A surface Hf atom (bonded to 6 O, and to O of the adsorbate; 1.8 Å below the adsorbate-free surface's top heavy atom) beside intact adsorbed BuPO3H2 on OH-terminated m-HfO<sub>2</sub>(-111) (terminal OH: 2.3 nm⁻², bridging OH: 2.3 nm⁻²) (surface coverage 0.76 nm⁻²) was studied in r2SCAN on r2SCAN+rVV10 geometries (remark: at best metastable, as a reacted form is lower), where its Hf Bader charge (ground state) equals 2.69 e and its Bader charge on Hf in the core-hole state, including the charge of the hole equals 2.84 e.